[DD-PBE0 on HSE06 geometries] germanium-I, N_Ge-O_i, at the measured lattice, charge 0, spin 1/2, about C1 symmetry, nucleus: Ge with 4 Ge at 2.45 Å, 6.17 Å from the atom with the most spin (remark: the isotropic part lacks core polarization): ⁷³Ge isotropic HF parameter a = -11.3 MHz, uniaxial part (A∥ − A_iso)/2 of the Ge-73 hyperfine tensor = -1.01 MHz